Computed values

LDA+U gives SrVF$_{6}$ [R$\bar{3}$m] (-1% equibiaxial strain in (11$\bar{2}$0)) a maximum atom-resolved spin moment of 0.935 μB. TPSS predicts that VTe$_{2}$ [P$\bar{6}$m2] has a maximum atom-resolved spin moment of 1.009 μB. LDA gives MnNb$_{2}$O$_{6}$ [C2/m] a maximum atom-resolved spin moment of 4.304 μB. r²SCAN+rVV10 gives LiMnCl$_{6}$ [C2/m] (cell parameters taken from LiTcCl$_{6}$) a maximum atom-resolved spin moment of 2.946 μB. B3LYP gives KCoO$_{2}$ [P4/nmm] (-2% equibiaxial strain in (001)) (remark: not the ground state) a maximum atom-resolved spin moment of 2.883 μB, a strain-induced change in total energy of 6.662 meV per atom and a mean in-plane normal stress in the tension-positive convention of -3.633 GPa. SOGGA11 gives ErPtP [F$\bar{4}$3m] a maximum atom-resolved spin moment of 2.709 μB. vdW-DF-C09 predicts that CuSiO3 [Pmma] (+0.5% biaxial strain in the (001) plane) (remark: not the ground state) has a maximum atom-resolved spin moment of 0.613 μB. MVS predicts that GdPdSb [F-43m] has a maximum atom-resolved spin moment of 6.827 μB.